Computed values

At the mBEEF level, trigonal Rh$_2$Co(10-10) (P-3m1, no. 164) (9.1 Å film) (remark: doubtful: it includes the strain energy of another functional's geometry) shows a surface energy σ of 2.25 J/m^2. According to AM05, the (100) surface of NiAu4 (I4/m) (9.5 Å film) (remark: doubtful: it includes the strain energy of another functional's geometry) has a surface energy σ of 1.76 J/m^2. According to PET-OMat-S (machine-learned potential), monoclinic ordered Hf$_{0.5}$Ti$_{0.5}$N(100) (C2/m, no. 12) (13.9 Å film) has a surface energy σ of 2.39 J/m^2. At the PBEsol level, the (10-10) surface of Sc3IrO (R-3c) (7.0 Å film) shows a surface energy σ of 1.46 J/m^2. At the SevenNet-l3i5 (machine-learned potential) level, rhombohedral CaScBi$_2$(10-10) (R-3m, no. 166) (12.2 Å film) shows a surface energy σ of 0.71 J/m^2. At the HISS level, tetragonal CaPdAuAg(100) (I-4m2, no. 119) (6.3 Å film) (remark: doubtful: it includes the strain energy of another functional's geometry) shows a surface energy σ of 0.80 J/m^2. At the PBEsol level, rhombohedral Cd$_4$HgSTe$_4$(11-20) (R3m, no. 160) (6.8 Å film) shows a surface energy σ of 0.26 J/m^2. At the r²SCAN level, hexagonal MgSc$_2$N(11-20) (P6$_3$/mmc, no. 194) (6.4 Å film) shows a surface energy σ of 1.38 J/m^2. According to rev-vdW-DF2, the (010) surface of GaAl2N3 (Cc) (9.4 Å film) (remark: doubtful: it includes the strain energy of another functional's geometry) has a surface energy σ of 2.32 J/m^2. According to PET-OMat-S (machine-learned potential), monoclinic Zr$_5$NbC$_6$(010) (C2/m, no. 12) (14.7 Å film) has a surface energy σ of 2.87 J/m^2. At the PET-OMat-S (machine-learned potential) level, the (11-20) surface of AgZnGa (P3m1) (7.3 Å film) shows a surface energy σ of 0.61 J/m^2. According to r²SCAN, orthorhombic AgCu$_5$(010) (Cmmm, no. 65) (5.5 Å film) has a surface energy σ of 1.83 J/m^2. At the PBEsol level, the (11-20) surface of MgLa2MnO6 (R-3) (8.2 Å film) shows a surface energy σ of 1.22 J/m^2. According to PBEsol, the (010) surface of Y3BiTe2 (C2/m) (13.0 Å film) has a surface energy σ of 0.79 J/m^2. At the r²SCAN level, the (001) surface of Sr2SiF8 (C2/m) (8.7 Å film) shows a surface energy σ of 0.59 J/m^2. At the r²SCAN level, the (101) surface of Sc5Ru4Pt (P4/mmm) (12.5 Å film) shows a surface energy σ of 2.29 J/m^2. According to r²SCAN, tetragonal ordered PbS$_{0.6}$Se$_{0.4}$(110) (I4/mmm, no. 139) (6.0 Å film) has a surface energy σ of 0.15 J/m^2. According to PBEsol, tetragonal Au$_2$Ag(001) (I4/mmm, no. 139) (18.4 Å film) has a surface energy σ of 1.07 J/m^2. At the PBEsol level, the (010) surface of V2Ru2Ga (Cmcm) (10.6 Å film) shows a surface energy σ of 3.37 J/m^2. According to r²SCAN+rVV10, orthorhombic TiW$_2$AgAl$_5$(010) (Fmm2, no. 42) (20.2 Å film) (remark: doubtful: it includes the strain energy of another functional's geometry) has a surface energy σ of 2.02 J/m^2. According to LDA, rhombohedral ZnInF$_6$(11-20) (R-3, no. 148) (5.3 Å film) (remark: doubtful: it includes the strain energy of another functional's geometry) has a surface energy σ of 0.54 J/m^2. According to HSE06, hexagonal Mo$_4$InGeC$_2$(11-20) (P-6m2, no. 187) (4.7 Å film) (remark: doubtful: it includes the strain energy of another functional's geometry) has a surface energy σ of 2.12 J/m^2. At the PBEsol level, orthorhombic Sc$_7$Co$_2$Se$_2$(010) (Imm2, no. 44) (6.9 Å film) shows a surface energy σ of 1.94 J/m^2. At the HSE06 level, hexagonal Ca$_3$Sn(0001) (P6$_3$/mmc, no. 194) (11.1 Å film) (remark: doubtful: it includes the strain energy of another functional's geometry) shows a surface energy σ of 0.69 J/m^2.